Within r2SCAN meta-GGA, Lu2SrH4O2 (space group P-3m1, No. 164) is found to have an electrons' distance to the next band at their edge of 2.16 eV, a holes' least distance to the next band, among the states near their edge of 0.77 eV, a hole mass in the lightest direction of 1.34 mₑ, a hole mass in the heaviest direction of 1.39 mₑ, a distance from the holes' edge to the other spin's of 0.00 eV and a holes' distance to the next band at their edge of 1.30 eV.
L12 ZnCu3 was studied in r2SCAN meta-GGA, where its ratio of the second-greatest to the greatest of the three principal plasma energies equals 1, its share of sunlight that a flat surface absorbs equals 17 %, its transmittance of daylight through a film 10 nm thick equals 48 %, its plasmonic quality −ε1/ε2 at 633 nm equals 3.43, its reflectance at 633 nm equals 87 % and its contrast of the reflectance between polarisations at 633 nm equals 0 points.
Ga2Se5 (space group C2, No. 5) was studied in r²SCAN+rVV10, where its bulk modulus equals 20 GPa.
Within r2SCAN meta-GGA, Ba2PbTi4SnO12 (space group Pmm2) is found to have an energy of formation of -2.94 eV/atom.
Within r2SCAN meta-GGA, AlMgKP2 (space group P2/m, No. 10) (temperature: 300) is found to have a lattice thermal conductivity along c at 300 K by the Boltzmann equation in r2SCAN of 2.66 W/(m K).
Within r2SCAN meta-GGA, Cd2AgBaNa2P3 (space group C222_1, No. 20) is found to have a net moment of 0.00 μB/atom.
ordered In0.5Ga0.5Te0.5Se0.5 (space group R3m, No. 160) (temperature: 600, bands: hse06, carriers: electrons, doping: 19) was studied in strained cells' levels (r²SCAN, without spin-orbit coupling), where its electrons' deformation potential equals 2.5 eV.
Within r²SCAN+U, Ti2O3 (space group P2_1/c, No. 14) is found to have an energy of formation of -3.15 eV/atom. Experiment gives Ti2O3 (β, R-3c) a formation enthalpy of -1520.9 kJ/mol (298 K).
Re4TiN3 (space group P6_3/mmc, No. 194) was studied in r2SCAN meta-GGA, where its energy of formation equals -0.49 eV/atom.
Within r2SCAN meta-GGA, AgCrOF4 (space group P4/n) is found to have a largest atomic moment of 0.79 μB, a magnetisation of 0.00 T and a lead of parallel spins over the best other order of -1 meV per magnetic atom.
Within r²SCAN+rVV10, the (001) In2KPTe2 surface (space group P-4m2, No. 115) (remark: may be polar) is found to have a surface energy of 0.64 J/m2.
Within Boltzmann equation in r²SCAN, Be6SiO8 (space group I-42m, No. 121) (temperature: 300) is found to have a mean lattice thermal conductivity at 300 K by the Boltzmann equation in r2SCAN of 100.85 W/(m K), a lattice thermal conductivity in its worst direction at 300 K by the Boltzmann equation in r2SCAN of 96.24 W/(m K), a ratio of the best direction's lattice thermal conductivity to the worst's at 300 K by the Boltzmann equation in r2SCAN of 1.07, a mean width of the phonons, as a share of their frequency, at 300 K by the Boltzmann equation in r2SCAN of 0.25 % and a share of the lattice thermal conductivity that is tunnelling between modes at 300 K by the Boltzmann equation in r2SCAN of 0.57 %.
Within HSEsol, MgNaBSe3 (space group Pnma, No. 62) is found to have a theoretical least direct gap of 3.25 eV, a theoretical band gap with spin-orbit coupling of 2.82 eV, a density of 3.37 g/cm³ and an energy above competing phases of 108 meV/atom.
Fe10Ta7HfSb8 (space group R3m, No. 160) was studied in r2SCAN meta-GGA, where its volume equals 16.6 Å³/atom.
Within r2SCAN meta-GGA, Be4BN2 (space group R-3m, No. 166) is found to have a net moment of 0.00 μB/atom.
Within r2SCAN meta-GGA, GdIr3O6 (space group C2/m) is found to have a bulk modulus of 150 GPa.
Cu (space group Fm-3m, No. 225) was studied in r2SCAN meta-GGA, where its energy of formation equals 0.00 eV/atom.
The (10-13) surface of ScZrTc4 (space group P63mc) was studied in r2SCAN meta-GGA, where its surface energy equals 2.53 J/m2.
Pt2PbO4 (space group P-1, No. 2) was studied in r²SCAN+rVV10, where its density equals 12.00 g/cm³, its cohesive energy equals 4.72 eV/atom and its states at Fermi level equals 0.32 per eV per atom.
Within r2SCAN meta-GGA, Y4Ba3O9 (space group P6_322, No. 182) is found to have a volume of 17.1 Å³/atom.
YTlTe2 (space group R-3m, No. 166) was studied in HSE06 hybrid DFT, where its theoretical band gap equals 1.15 eV.
InCd2AsS2 (space group Pmn2_1, No. 31) was studied in HSE06 hybrid DFT, where its theoretical least direct gap equals 0.88 eV, its theoretical band gap with spin-orbit coupling equals 0.86 eV, its density equals 5.00 g/cm³ and its energy above competing phases equals 17 meV/atom.
CoZr5Sb3 (space group P6_3/mcm, No. 193) was studied in DFT (PBEsol), where its net moment equals 0.00 μB/atom.
Within r²SCAN+rVV10, Cs2Tl2NiSn2Te9 (space group Fmmm) is found to have a volume of 35.2 Å³/atom.
Within r2SCAN meta-GGA, the (11-23) CrN2 surface (space group P6_3/mmc, No. 194) (no spin) is found to have a surface energy of 2.92 J/m2.
ZnSiSb2 (space group I-42d, No. 122) was studied in r2SCAN meta-GGA, where its density equals 5.10 g/cm³, its energy above competing phases equals 45 meV/atom and its cohesive energy equals 2.84 eV/atom.
Within r²SCAN+rVV10, CsIn5Te4O12Br8 (space group P1, No. 1) is found to have a bulk modulus of 26 GPa.
The (114) surface of Zn2SnP2Te (space group I-4m2) was studied in r²SCAN+rVV10, where its surface energy equals 0.80 J/m2.
Al2ZnKP3 (space group Ama2, No. 40) was studied in r2SCAN meta-GGA, where its net moment equals 0.00 μB/atom.
Within r2SCAN meta-GGA, WYBaKO6 (space group F-43m, No. 216) is found to have a volume of 14.5 Å³/atom.
Rb2HfO3 (space group Pnma) was studied in r²SCAN0 (remark: without LO-TO splitting), where its top optical phonon equals 820 cm-1.
Within r2SCAN meta-GGA, WBaO4 (space group I4_1/amd, No. 141) is found to have a bulk modulus of 57 GPa. In the lab, WBaO4 (I41/a) shows a bulk modulus of 57 GPa.